First-principles data

Pt7Ir (No. 225) by r²SCAN → shear modulus 70.4 GPa, Young's modulus 195 GPa, Poisson ratio 0.39, density 21.4 g/cm³, hydrostatic bulk modulus 285 GPa, universal anisotropy index 0.14
Ba2SnS4 (Pna21) by r2SCAN+rVV10 → shear modulus 15.3 GPa, Young's modulus 40.3 GPa, Poisson ratio 0.31, density 4.17 g/cm³, hydrostatic bulk modulus 35.7 GPa, universal anisotropy index 0.32; vs experiment: density 4.18 g/cm³ (orthorhombic, X-ray diffraction)
AuGe13Si17P (No. 6) by r²SCAN → shear modulus 55.3 GPa, Young's modulus 136 GPa, Poisson ratio 0.23, density 4.05 g/cm³, hydrostatic bulk modulus 85.2 GPa, universal anisotropy index 0.41
Ti2NiRh2CuAl2 (P-4m2) by r²SCAN → shear modulus 68.4 GPa, Young's modulus 183 GPa, Poisson ratio 0.34, density 7.28 g/cm³, hydrostatic bulk modulus 185 GPa, universal anisotropy index 1.7